DFT results

Task: estimate the hybrid DFT (HSE06) result for the (11-20) surface of Nb3VN4 [P3m1] (6.2 Å film).
Answer: calculated smallest direct gap 0.575 eV

Q: What does hybrid DFT (HSE06) give for Cr2Rh3Zn (101) [P4/mmm] (8.5 Å thick film)?
A: The calculated band gap is 0.00 eV.

Task: estimate the MACE-MPA-0 (machine-learned potential) result for IrRh2Co4Ni [I4/mmm].
Answer: shear modulus (Hill average) 127.6 GPa, Young's modulus (Hill average) 324.1 GPa, elastic constant C11 427.8 GPa, elastic constant C12 95.97 GPa, elastic constant C13 176.5 GPa and elastic constant C33 355.6 GPa

Q: What does hybrid DFT (HSE06) give for MgLaSn (100) [P4/nmm] (4.6 Å thick film)?
A: The work function is 3.19 eV.